First-principles data

Q: What does r²SCAN molecular dynamics give for the recoil ejection of HfBr from the surface of hydroxylated monoclinic HfO2(001), with 7.6 bridging OH per nm², then modified (OH replaced by Br: 0.9 per nm²) (surface-normal impulse toward the vacuum on all of HfBr, linked to the slab by 6 Hf–O bonds, its Hf located 2.44 Å below the uppermost atom, 1.06 nm² cell at 0 K) (remark: not checked against measurements; may be off, as the trajectory didn't conserve energy well)?
A: The estimated final outward KE of escaped HfBr(OH)3 following a recoil of 17 eV is 1.15 eV.